{"formula": "4H-SiC", "case": "antisite silicon on the carbon sublattice neighboring a carbon monovacancy, 4H polytype, charge 0, C1 symmetry, local vibrational mode: the 2nd highest of 2, in a phonon gap", "xc": "DFT (r2SCAN)", "mode kinetic energy fraction on the defect Si": 0.44, "kinetic-energy fraction of the mode carried by the higher-contributing of 2 Si atoms 2.17 Å from the defect's Si": 0.20, "fraction of the mode's kinetic energy on one Si atom 2.21 Å from the defect Si atom": 0.14, "fraction of the mode's kinetic energy on a Si atom 2.17 Å from the defect Si (smaller fraction of 2 such atoms)": 0.09, "angle between the c axis and the displacement of the defect Si atom [°]": 68}
{"formula": "Si", "case": "substitutional antimony neighboring a carbon interstitial, charge -1, Cs symmetry, local vibrational mode: the 2nd highest of 3", "xc": "DFT (r2SCAN)", "mode kinetic energy fraction on the defect C": 0.76, "fraction of the mode's kinetic energy on a Si atom 1.79 Å from the defect's C atom": 0.16, "fraction of the mode's kinetic energy on a Si atom 1.77 Å from the defect's C atom": 0.07, "tilt of the defect C atom's oscillation direction away from ⟨100⟩ [°]": 8}